DFT results

[r2SCAN] cubic Pt (space group Fm-3m), He interstitial at the (111) intrinsic stacking fault (remark: not checked against measurements): E_seg at the most favorable fault site, negative for attraction to the fault = -0.859 eV
[RPBE on rescaled rev-vdW-DF2 geometries] H on one Ti site 0.2 Å below the TiN(100) surface, H sits at the side of the vacancy, whose formation is included (remark: the same calculation in rev-vdW-DF2 missed its lab check on pure metals; reference state: run without spin, though it may be magnetic): segregation energy relative to the equivalent site 4.2 Å below the surface (negative if this site is favored) = -0.32 eV
[RPBE on rescaled r2SCAN geometries (VASP)] cubic Au (space group Fm-3m), interstitial N atom at a coherent twin interface on the (111) plane (remark: not checked against measurements): E_seg at the most favorable fault site, negative for attraction to the fault = -0.059 eV
[r2SCAN (VASP)] cubic Al₃Sc (space group Pm-3m), substitutional Cu solute on the Sc site at a coherent (111) twin boundary, a mirror twin (remark: not checked against measurements; the reference site may not be converged): segregation energy at the site closest to the fault plane (negative = bound) = -0.168 eV, segregation energy at the lowest-energy site near the fault (negative = bound) = -0.187 eV, change in the fault energy per 1% of sites (of the Sc sites, estimated for a dilute random solution) = -2.5 mJ/m²
[PBEsol on rescaled r2SCAN geometries (VASP)] cubic GaAs (space group F-43m), oxygen on an arsenic site at an antiphase domain boundary lying on (110), after sliding sideways from the ideal structure, charge +1 (remark: not checked against measurements; the reference site may not be converged; the charge may not stay on the guest): segregation energy at the site closest to the fault plane (negative = bound) = -0.155 eV, segregation energy at the lowest-energy site near the fault (negative = bound) = -0.225 eV
[BEEF-vdW on rescaled rev-vdW-DF2 geometries] single S-for-Si substitution 2.1 Å under the terminating Sc plane of ScSi(010), axes c < a < b (remark: the same calculation in rev-vdW-DF2 missed its lab check on pure metals; run without spin, though it may be magnetic; reference state: run without spin, though it may be magnetic): segregation energy relative to the equivalent site 5.4 Å below the surface (negative if this site is favored) = -0.32 eV
[PBEsol on r2SCAN geometries] cubic ZrN (space group Fm-3m), C_N at the (111) CTB with a cation twin plane (remark: not checked against measurements; the reference site may not be converged): segregation energy at the site closest to the fault plane (negative = bound) = 0.053 eV, segregation energy at the lowest-energy site near the fault (negative = bound) = -0.037 eV
[RPBE on rescaled rev-vdW-DF2 geometries] C_Ti in the outermost atomic layer of Ti(0001), C relaxes off the site (remark: the same calculation in rev-vdW-DF2 missed its lab check on pure metals; magnetic, but relaxed without spin; reference state: metastable, as a structure with a displaced host atom lies over 1 eV lower): segregation energy relative to the equivalent site 4.5 Å below the surface (negative if this site is favored) = -1.46 eV
[r2SCAN+rVV10 on rescaled rev-vdW-DF2 geometries] substitutional Ni on one Al site 2.9 Å below the Al-terminated NiAl(100) surface (remark: the same calculation in rev-vdW-DF2 missed its lab check on pure metals): segregation energy relative to the equivalent site 5.7 Å below the surface (negative if this site is favored) = -0.26 eV
[BEEF-vdW on rescaled rev-vdW-DF2 geometries] one Ir atom filling a single Rh vacancy 2.3 Å beneath the Al/Rh-terminated (110) facet of RhAl (remark: the same calculation in rev-vdW-DF2 missed its lab check on pure metals; reference state: run without spin, though it may be magnetic): segregation energy relative to the equivalent site 4.3 Å below the surface (negative if this site is favored) = 0.04 eV
[BEEF-vdW on rescaled rev-vdW-DF2 geometries] Br in place of one Mo atom 1.7 Å below the Si-terminated hexagonal MoSi2(10-11) surface, Br relaxes off the site (remark: the same calculation in rev-vdW-DF2 missed its lab check on pure metals; a host atom moved far off its site; metastable, as a structure with a displaced host atom lies lower; reference state: a host atom moved far off its site): segregation energy relative to the equivalent site 4.6 Å below the surface (negative if this site is favored) = -4.66 eV